At the r2SCAN molecular dynamics level, one impact of a neutral 15 eV Ar atom on bare p(2×2)-reconstructed Si0.5Ge0.5(100) surface with buckled dimers (incident along the normal, aimed at a point 0.1 Å from the highest atom, which is Ge, on a line that passes 0.09 Å from Ge at the top and 1.84 Å from Ge 1.7 Å below the top, slab at 0 K) (remark: not checked against measurements; the slab is thin for this impact; one trajectory, not a mean) shows an exit energy of the reflected Ar of 0.90 eV, a kinetic energy of reflected argon normalised to its impact energy (E/E_0) of 6.0 %, a θ_f (scattered Ar, from normal) of 21 ° and an angle between the incoming and outgoing velocity vectors of the reflected argon of 159 °.
At the r2SCAN with HSE06 band edges level, the point defect Re_{In} in monoclinic InAl7N8 (space group Cm, no. 8) (alloy with ordered site occupancies) (remark: spin-orbit coupling matters here, and is left out; less sure for a partly filled d or f shell; a charge may not be stable; an unsure finite-size correction; the host's gap may be too narrow) shows an ε(4+/3+) − E_v of 0.22 eV and an E_c − ε(4+/3+) of 4.31 eV.
At the HSE06 on r2SCAN geometries level, an O atom (bonded to 3 In and 1 Ga; 2.56 Å from the defect) at an O vacancy (charge +2; the missing O was bonded to 1 In and 2 Ga; nearest metals Ga at 1.8 Å, In at 2.1 Å, Ga at 2.6 Å, Ga at 3.2 Å and In at 3.3 Å) in amorphous In-Ga-O with In:Ga = 1:2 (remark: such values missed their lab check; a learned potential made the glass; includes a lasting rearrangement of the glass) shows a ¹⁷O quadrupolar coupling constant C_Q of -3.82 MHz.
At the PBE0-D3(BJ)//ωB97X-D3(BJ) level, the gas-phase dissociation La(NHMe)3 → La(NHMe)2 + NHMe (remark: not checked against measurements) shows a bond dissociation energy (BDE) at 0 K of 3.50 eV.